r2SCAN, harmonic predicts that CaMgPt [Pnma] has a lowest optical phonon frequency ω_opt(Γ) in r2SCAN (< 0 if imaginary) of 61 1/cm, a highest zone-centre mode frequency from r²SCAN, neglecting LO–TO splitting of 268 1/cm, an ω_min at cell-doubling q-points (r2SCAN, negative if imaginary) of 40 1/cm, a r2SCAN imaginary soft-mode frequency (most negative value, 0 if none) of 0 1/cm, a highest frequency in the r²SCAN phonon dispersion of 280 1/cm and a r²SCAN mean phonon frequency of 158 1/cm.